Simulation summary

## one additional H atom incorporated in an amorphous Ti₃₅Si₂₂N₄₃ matrix, in one cell, at the most stable site, with nearby atoms Ti 1.89, Ti 1.89, N 2.61 Å away
r2SCAN results
remark: a learned potential made the glass
Bader charge of H: -0.58 e
rough partial volume of H: 0.4 Å³
largest displacement of a host atom (one of Ti): 0.27 Å

## hydrogen–vacancy complex (one H in V_O) in low-density amorphous InGaZnO₄ with ρ = 4.75 g/cm³, total charge 0, r(H–Zn) = 1.77 Å, r(H–In) = 1.88 Å, r(H···O) = 2.80 Å to the nearest O
r2SCAN results
remark: a learned potential made the glass
Bader charge of H: -0.45 e

## H_O (one H on an O site) in amorphous In-Ga-Zn oxide with In:Ga:Zn = 2:3:1, total charge 0, r(H–Zn) = 1.73 Å, r(H–In) = 1.84 Å, r(H···O) = 2.42 Å to the nearest O
r2SCAN results
remark: a learned potential made the glass
Bader charge of H: -0.40 e

## O vacancy holding one H in amorphous Ga-Zn oxide (Ga:Zn = 5:1), Ga–H–Ga bridge in charge state 0, bonds of 1.62 and 1.95 Å, min. H···O separation 2.70 Å
r2SCAN results
remark: a learned potential made the glass
Bader charge of H: -0.40 e

## nickel (Ni) (space group Fm3̄m), H in an interstitial position, ferromagnetic, energetically preferred site, H with 6 Ni neighbors
RPBE results
Bader charge of H: -0.21 e
Bader volume of H: 2.7 Å³
magnetic moment of H: 0.00 μB
change in total magnetic moment from the perfect crystal: -0.7 μB

## O vacancy holding one H in amorphous Ga-Zn oxide (Ga:Zn = 1:5), Zn–H–Zn bridge in charge state 0, bonds of 1.63 and 1.71 Å, min. H···O separation 2.49 Å
r2SCAN results
remark: a learned potential made the glass
Bader charge of H: -0.45 e

## AlSc (space group Pm3̄m), diffusion of interstitial H, highest saddle point along the three-dimensional migration path, H adjacent to 2 Sc and 1 Al
r2SCAN results
Bader charge of H: -0.94 e
Bader volume of H: 6.9 Å³

## an O vacancy holding one H in amorphous In-Zn oxide (In:Zn = 2:1), charge 0, with H bonded to In at 1.82 Å, In at 2.01 Å, and 2.74 Å from the nearest O
r2SCAN results
remark: a learned potential made the glass
Bader charge of H: -0.45 e

## cobalt (Co) (space group P6₃/mmc), H bound to a monovacancy, FM state, H 5-fold coordinated to Co
RPBE results
Bader charge of H: -0.26 e
Bader volume of H: 3.7 Å³
magnetic moment of H: 0.02 μB
change in total magnetic moment from the perfect crystal: -1.6 μB

## molybdenum (Mo) (space group Im3̄m), cleavage along a (100) plane decorated with H interstitials, H coverage 10.07 atoms nm⁻² or 1 per primitive 1×1 cell of the plane, no net cell charge, cut through a 1.58 Å interlayer gap, H embedded in the bulk before separation
r2SCAN results
remark: r2SCAN probably overstates the clean faces' magnetism
Bader charge of H: -0.53 e
shortest H-Mo distance: 1.869 Å
expansion normal to the sheet: 0.25 Å

## interstitial H in amorphous Ga2O3, charge 0, with H bonded to Ga at 1.77 Å, and 1.86 Å from the nearest O
r2SCAN results
remark: a learned potential made the glass
Bader charge of H: -0.12 e

## AlOs (space group Pm3̄m), one H atom captured by the Os monovacancy, H coordinated by 1 Os and 4 Al
r2SCAN results
Bader charge of H: -0.42 e
Bader volume of H: 5.6 Å³

## an O vacancy holding one H in amorphous In-Ga-Zn oxide (In:Ga:Zn = 1:3:2), charge 0, with H bonded to Ga at 1.62 Å, and 2.58 Å from the nearest O
r2SCAN results
remark: a learned potential made the glass
Bader charge of H: -0.46 e

## O vacancy holding one H in amorphous In-Ga oxide (In:Ga = 1:5), q = 0, d(H–Ga) = 1.58 Å, d_min(H···O) = 2.46 Å
r2SCAN results
remark: a learned potential made the glass
Bader charge of H: -0.42 e

## interstitial H in a non-crystalline In-Ga-Zn mixed oxide (In:Ga:Zn = 5:1:6 by moles of metal), 0 charge state, H coordinated by three Zn (1.77, 1.78, 1.80 Å) and 2.40 Å from the closest O
r2SCAN results
remark: a learned potential made the glass
Bader charge of H: -0.30 e

## NbN (space group P-6m2), H migration by the interstitial mechanism, at the highest saddle for diffusion along [001], H next to 1 N
r2SCAN results
Bader charge of H: 0.34 e
Bader volume of H: 1.6 Å³

## H_O (one H on an O site) in amorphous In-Ga-Zn oxide with In:Ga:Zn = 1:3:6, total charge 0, r(H–Zn) = 1.73 Å, r(H–In) = 2.03 Å, r(H···O) = 2.66 Å to the nearest O
r2SCAN results
remark: a learned potential made the glass
Bader charge of H: -0.49 e

## H_i defect in amorphous In-Zn oxide, cation ratio In:Zn = 1:1, Zn–H–Zn bridge in charge state 0, bonds of 1.72 and 1.87 Å, min. H···O separation 2.23 Å
r2SCAN results
remark: a learned potential made the glass
Bader charge of H: -0.16 e

## ruthenium monosilicide (RuSi) (space group Pm3̄m), H in an interstitial position, most favorable position, H surrounded by 2 Ru and 2 Si atoms
r2SCAN results
Bader charge of H: -0.43 e
Bader volume of H: 3.1 Å³

## O vacancy holding one H in amorphous In-Zn oxide (In:Zn = 1:5), total charge 0, r(H–Zn) = 1.67 Å, r(H–In) = 2.22 Å, r(H···O) = 2.82 Å to the nearest O
r2SCAN results
remark: a learned potential made the glass
Bader charge of H: -0.45 e

## an O vacancy holding one H in amorphous In-Ga-Zn oxide (In:Ga:Zn = 2:1:3), charge 0, with H bonded to Zn at 1.69 Å, In at 2.10 Å, and 2.75 Å from the nearest O
r2SCAN results
remark: a learned potential made the glass
Bader charge of H: -0.45 e

## silicon carbide (SiC) (space group F4̄3m), H interstitial at the (111) intrinsic stacking fault, in the q = +1 charge state
r2SCAN (VASP) results
Bader charge of H (on the lowest site in the fault): 0.1 e
shortest H-C distance (on the lowest site in the fault): 1.112 Å
Bader charge of H (far from the fault): 0.1 e
shortest H-C distance (far from the fault): 1.113 Å

## an O vacancy holding one H in amorphous In-Zn oxide (In:Zn = 1:3), charge 0, with H bonded to Zn at 1.65 Å, and 2.73 Å from the nearest O
r2SCAN results
remark: a learned potential made the glass
Bader charge of H: -0.44 e

## H_O (one H on an O site) in amorphous In-Ga-Zn oxide with In:Ga:Zn = 2:1:2, charge state 0, H–Zn bond 1.86 Å, H–In bonds 1.93 and 2.23 Å, shortest H–O distance 2.35 Å
r2SCAN results
remark: a learned potential made the glass
Bader charge of H: -0.49 e